When Se2Cl2 (P21/c) is calculated with r²SCAN+rVV10, the Se phonon band center is 136 cm-1 and the Cl phonon band center is 145 cm-1. We ran r²SCAN on AlPd6Se2 (I4mm) and found that its relative increase in electrical resistivity with temperature at 300 K is 0.34 % per K, its volume resistivity at 77 K is 17 uOhm cm, its electrical resistivity ρ at 300 K of a 8 nm wire oriented along the most favourable of the three axes is 77 uOhm cm, its current-weighted carrier mean free path ℓ (300 K) is 3.2 nm, its τ_Drude (300 K) is 7.2 fs and its electronic contribution to the thermal conductivity at 300 K (Wiedemann–Franz law) is 9.2 W/(m K).